Q: What does a mean-field microkinetic model on RPBE//rev-vdW-DF2 (worse than guessing on published processes) give for thermal ALD of iridium films on Ir(100) from Ir(CH2CHCH2)(CO)3, with HCOOH as the second reactant (doses: 10 Pa for 2 s then 100 Pa for 10 s, with 5 s purges) (remark: this model missed its lab check; the precursor already loosens a ligand as it lands; the model has no sink for the precursor's carbon, so any that stays limits growth; no growth of Ir, with solid C favoured; that may be false, as this functional puts deposition too far uphill)?
A: The net Ir loading per cycle at T = 100 °C is 0.00 atoms/nm², the net Ir loading per cycle at T = 200 °C is 0.0067 atoms/nm², the net Ir loading per cycle at T = 300 °C is 0.00 atoms/nm² and the net Ir loading per cycle at T = 400 °C is 0.0059 atoms/nm².